Computed values

Crystal  Symmetry  Case  Functional  Remark  Formation energy [eV]
AuCu$_{4}$Zr  No. 216  neutral Zr vacancy defect (Vac$_{Zr}$), 24-atom cell, from the pure elements  hybrid DFT (HSE06)  doubtful: it includes the strain energy of another functional's geometry  3.10
FeCo2  P4/mmm  neutral Fe vacancy, 24-atom cell, Co-rich  PET-OMat-S (machine-learned potential)  -  1.66